| formula | system | theory | remark | result |
|---|---|---|---|---|
| monoclinic (P21/c) Hf0.5Zr0.5O2 with Sc on 9.38% of the cation sites and P on 9.38% of the cation sites | stress-free, one quasi-random Hf13Zr13Sc3P3O64 cell | LDA | not checked against measurements | computed band-gap energy (counting any defect levels) 3.44 eV |
| Zn-substituted polar orthorhombic ZrO2 with Zn on 3.12% of cation sites and 1.56% of the O sites vacant to compensate it | clamped to the polar phase's (001) plane at +2% biaxial strain, in its own lowest orientation, one quasi-random Zr31ZnO63 cell | HSE06 on r²SCAN+rVV10 geometries | not checked against measurements | computed band-gap energy (counting any defect levels) 5.07 eV |
| parallel-oriented AlSe-on-HfSe2 heterobilayer (GaSe-type AlSe), AbC-AbbA | sites lettered from the bottom, anions in capitals, strained to a common lattice | HSE06 on r²SCAN+rVV10 geometries | not checked against measurements | computed band-gap energy 1.27 eV |
| rocksalt MgO with 1 Sc_Mg and 1 N_O per 16 f.u. | lowest arrangement found, stress-free, space group I4mm | HSE06 on r²SCAN+rVV10 geometries | not checked against measurements | computed band-gap energy 5.66 eV |